First-principles data

When Ba3Hf2O7 (I4/mmm, tetragonal) ((100) biaxial strain, ε = +1.5%) is calculated with DFT-PBEsol, the computed direct gap E_g,dir is 3.624 eV.
When SrMg2Si2 (I4/mmm) is calculated with SevenNet-l3i5 (machine-learned potential), the single-crystal elastic constant C44 is 22.77 GPa, the ν_H is 0.309, the polycrystalline longitudinal sound velocity is 5.248 km s⁻¹, the shear sound speed (polycrystalline) is 2.761 km s⁻¹ and the elastic-constant Debye temperature T_D is 324.8 K.
We ran MS-PBEl on KGaSe2 (I4/mcm, tetragonal) and found that its computed E_gap is 2.45 eV.
We ran PET-OMat-S (machine-learned potential) on Ti2NiAl9 (P-1, triclinic) (remark: doubtful: the cell and its end members may not have kept one structure) and found that its enthalpy of mixing ΔH_mix from the C2/m end members NiAl3 and TiAl3 is 90.35 meV atom⁻¹.
When MgNb2O5 (Cmcm, orthorhombic) is calculated with DFT-PBEsol (remark: without LO-TO splitting), the highest-frequency Γ mode without LO–TO splitting is 921 cm⁻¹.
When ZrSn2SSe5 (P3m1, trigonal) is calculated with DFT (r2SCAN), the computed E_gap is 0.62 eV.
We ran PET-MAD-S 1.6 (machine-learned potential) on HfZrCN (I41md) and found that its lowest zone-center optical phonon frequency (negative if imaginary) is 136.9 cm⁻¹.
We ran DFT-PBEsol on MoCr7 (I4/mmm) (-1% biaxial strain in the (001) plane) (remark: without LO-TO splitting) and found that its highest-frequency Γ mode without LO–TO splitting is 333 cm⁻¹.